First-principles data

| formula | symmetry | functional | bulk modulus in the Reuss approximation at 300 K computed with a machine-learned force field [GPa] | lab value |
|---|---|---|---|---|
| Al | Fm-3m | PET-OMAD, Reuss's bound at 300 K (on a structure that the potential relaxed and DFT didn't) | 73 | bulk modulus 77 GPa (polycrystal, rolled) |
| cubic RuNbSb | F-43m | PET-OMAD, Reuss's bound at 300 K, on a structure that the potential relaxed and DFT didn't | 162.8 | - |
| cubic ScAs | Fm-3m | PET-OMat, Reuss's bound at 300 K (on a structure that the potential relaxed and DFT didn't) | 80 | - |